SOGGA run on GaCu2Y2 [C2/m], neutral interstitial yttrium (Y_i), supercell size: 35 atoms finished: D(E) averaged from about 0.4 eV below to about 0.4 eV above E_F = 0.774 states/eV per atom
r2SCAN meta-GGA run on L12 titanium trialuminide [Pm-3m], aluminum-site molybdenum (Mo_Al), on 1 of 24 sublattice sites finished: D(E) averaged from about 0.4 eV below to about 0.4 eV above E_F = 0.470 states/eV per atom
rMS-RPBEl run on Mg2Sc3Ag3 [P-1] finished: D(E) averaged from about 0.4 eV below to about 0.4 eV above E_F = 0.746 states/eV per atom
r2SCAN+rVV10 run on CuPtZr4 [P4/mmm] finished: D(E) averaged from about 0.4 eV below to about 0.4 eV above E_F = 0.666 states/eV per atom
r2SCAN+rVV10 run on PbSnS2 [P3m1], neutral H interstitial, 36-atom cell finished: D(E) averaged from about 0.4 eV below to about 0.4 eV above E_F = 0.163 states/eV per atom
HSE06 hybrid DFT run on Mo6V3Nb3Si4 [P1] finished: D(E) averaged from about 0.4 eV below to about 0.4 eV above E_F = 0.319 states/eV per atom, alloy formation enthalpy from the R32 parent compounds V3Mo3Si2 and Nb3Mo3Si2 = 26.33 meV per atom
DFT (PBEsol) run on InIr2Zr [P4/mmm], zirconium-site hafnium (Hf_Zr), on 1 of 8 sublattice sites finished: D(E) averaged from about 0.4 eV below to about 0.4 eV above E_F = 0.383 states/eV per atom
DFT (PBEsol) run on NiCa2C2 [P-3m1], neutral nickel vacancy (V_Ni), supercell size: 30 atoms finished: D(E) averaged from about 0.4 eV below to about 0.4 eV above E_F = 0.530 states/eV per atom
r2SCAN meta-GGA run on Ir7Mo [Fm-3m], neutral iridium vacancy (V_Ir) (next to 10 Ir and 2 Mo), supercell size: 32 atoms finished: D(E) averaged from about 0.4 eV below to about 0.4 eV above E_F = 0.791 states/eV per atom
optPBE-vdW run on FeZr10Sb5 [C2], zirconium-site scandium (Sc_Zr) (6-fold site), on 1 of 20 sublattice sites finished: D(E) averaged from about 0.4 eV below to about 0.4 eV above E_F = 0.853 states/eV per atom, spin polarization near E_F = 0.90 %, max. atomic spin moment m_s = 1.518 μB
optB88-vdW run on CaNiGe [P4/nmm] finished: D(E) averaged from about 0.4 eV below to about 0.4 eV above E_F = 0.741 states/eV per atom
DFT (PBEsol) run on La8IrPt5 [I-4], neutral La vacancy (next to 3 Pt), 28-atom cell finished: D(E) averaged from about 0.4 eV below to about 0.4 eV above E_F = 0.750 states/eV per atom
DFT-LDA run on Sn2CuSeS3 [R-3m], neutral sulfur vacancy (V_S), supercell size: 28 atoms finished: D(E) averaged from about 0.4 eV below to about 0.4 eV above E_F = 0.285 states/eV per atom
DFT (PBEsol) run on Zn3Pd2Sc3 [P-62m], neutral interstitial palladium (Pd_i), supercell size: 24 atoms finished: D(E) averaged from about 0.4 eV below to about 0.4 eV above E_F = 0.678 states/eV per atom
rev-vdW-DF2 run on Ru3WSi2 [P4/mmm], neutral ruthenium vacancy (V_Ru) (13-fold site), supercell size: 24 atoms finished: D(E) averaged from about 0.4 eV below to about 0.4 eV above E_F = 0.467 states/eV per atom
r2SCAN+D3(BJ)-ATM run on Pd6TaHf [P63/mmc], neutral tantalum vacancy (V_Ta), supercell size: 48 atoms finished: D(E) averaged from about 0.4 eV below to about 0.4 eV above E_F = 0.232 states/eV per atom
MS-B86bl run on Ag3Au [C2/m] finished: D(E) averaged from about 0.4 eV below to about 0.4 eV above E_F = 0.265 states/eV per atom
DFT-LDA run on SnMoSe3Te [P3m1], I substituting for Te, 1 in 4 finished: D(E) averaged from about 0.4 eV below to about 0.4 eV above E_F = 0.408 states/eV per atom
HSE06 hybrid DFT run on Sc3N2 [P-3m1], nitrogen-site carbon (C_N), on 1 of 14 sublattice sites finished: D(E) averaged from about 0.4 eV below to about 0.4 eV above E_F = 0.261 states/eV per atom
DFT (PBEsol) run on AgPt3La2Si4 [P-4m2], neutral silicon vacancy (V_Si) (site 1 of 3), supercell size: 40 atoms finished: D(E) averaged from about 0.4 eV below to about 0.4 eV above E_F = 0.480 states/eV per atom
MS-PBEl run on BaNi4O8 [R-3m], Co substituting for Ni (site 1 of 2), 25% Co finished: D(E) averaged from about 0.4 eV below to about 0.4 eV above E_F = 0.415 states/eV per atom, spin polarization near E_F = 82.64 %, total spin moment m_s of the cell = 1 μB, max. atomic spin moment m_s = 0.339 μB
HSE06+D3(BJ) run on PtNiS4 [P-1] finished: D(E) averaged from about 0.4 eV below to about 0.4 eV above E_F = 0.198 states/eV per atom
HSE06 hybrid DFT run on titanium monosulfide (TiS) [P63/mmc], titanium-site cerium (Ce_Ti), on 1 of 18 sublattice sites finished: D(E) averaged from about 0.4 eV below to about 0.4 eV above E_F = 0.449 states/eV per atom
HSE06 hybrid DFT run on Cu3Sr2O5 [Cmmm], strontium-site rubidium (Rb_Sr), on 1 of 8 sublattice sites finished: D(E) averaged from about 0.4 eV below to about 0.4 eV above E_F = 0.209 states/eV per atom